Within r2SCAN+U, trigonal Mn2YBa2F11 in P32, #145 is found to have an occupation n_5p per Ba atom of 5.9, a VBM-referenced center of mass of the occupied Ba 5p partial DOS of -11.21 eV, an occupation n_4d per Y atom of 1.0, a VBM-referenced center of mass of the occupied Y 4d partial DOS of -5.12 eV, an occupation n_3d per Mn atom of 5.1 and a VBM-referenced center of mass of the occupied Mn 3d partial DOS of -2.16 eV.
tetragonal CuCs2I2Br4 in I4/mmm, #139 was studied in r2SCAN+rVV10, where its zz component of the Cs electric-field-gradient tensor in its principal axis system equals 2.67 ×10²¹ V/m², its Cs-site field-gradient asymmetry parameter equals 0.00, its unsigned quadrupole coupling constant (QCC) of Cs equals 0.221 MHz, its highest pure quadrupole resonance frequency of cesium equals 0.047 MHz, its zz component of the Cu electric-field-gradient tensor in its principal axis system equals -0.52 ×10²¹ V/m² and its Cu-site field-gradient asymmetry parameter equals 0.00.
Within DFT-r2SCAN, tetragonal TiLaGe in P4/nmm, #129 is found to have a magnetic moment per atom of 0.00 Bohr magnetons per atom.
C9H8Br2O3 in P21 was studied in r2SCAN+rVV10, where its 11 component of the elastic stiffness tensor in Voigt notation equals 21.9 GPa, its 12 component of the elastic stiffness tensor in Voigt notation equals 12.5 GPa, its 13 component of the elastic stiffness tensor in Voigt notation equals 12.0 GPa, its 22 component of the elastic stiffness tensor in Voigt notation equals 29.2 GPa, its 23 component of the elastic stiffness tensor in Voigt notation equals 7.2 GPa and its 33 component of the elastic stiffness tensor in Voigt notation equals 28.9 GPa.
Rb2ZnAsH in P21/m was studied in r2SCAN+rVV10, where its avg. Bader vol. (Rb) equals 30.7 Å3, its avg. Bader vol. (Zn) equals 19.7 Å3, its avg. Bader vol. (As) equals 43.1 Å3 and its avg. Bader vol. (H) equals 14.4 Å3.
monoclinic ReMgYb2O6 in P21/c, #14 was studied in DFT-r2SCAN, where its nearest-neighbour Re–O distance equals 1.98 Å, its nearest-neighbour Mg–O distance equals 2.06 Å and its nearest-neighbour Yb–O distance equals 2.25 Å.
Within DFT-r2SCAN, tetragonal ordered Hf2.5Zr0.5Ru2 in P4/mmm, #123 is found to have an average Bader charge of Hf of 1.26 e, an average Bader charge of Zr of 0.29 e and an average Bader charge of Ru of -1.63 e.
Within DFT-r2SCAN, orthorhombic Pd10LaSr in Pmmm, #47 is found to have a zz component of the Sr electric-field-gradient tensor in its principal axis system of 5.19 ×10²¹ V/m², a Sr-site field-gradient asymmetry parameter of 0.07, an unsigned quadrupole coupling constant (QCC) of Sr of 38.3 MHz, a highest pure quadrupole resonance frequency of strontium of 6.37 MHz, a zz component of the La electric-field-gradient tensor in its principal axis system of 9.92 ×10²¹ V/m² and a La-site field-gradient asymmetry parameter of 0.03.
Within DFT-r2SCAN, hexagonal Au2Pd3La in P6/mmm, #191 is found to have a CIELAB lightness L* of 81, an a* value of -1, a yellowness (b*) of 3 and a colour coordinate C* (CIELAB) of 3.
Within DFT-r2SCAN, hexagonal LiAtO3 in P63, #173 is found to have a nearest-neighbour At–O distance of 1.97 Å and a nearest-neighbour Li–O distance of 2.07 Å.
Within DFT-r2SCAN, GaAlN2 in Pmc21 is found to have a c-axis hole mass mh,c of 1.3 m₀, a mh* (∥ a) of 1.8 m₀ and an effective hole mass parallel to b of 2.7 m₀.
Within DFT-r2SCAN, PbRuF6 in P-1 is found to have a NV (300 K) of 1.5e+20 cm⁻³, a separation of the two highest valence bands in the VBM spin channel of 2.72 eV and an energy distance to the opposite-spin VBM of 0.65 eV.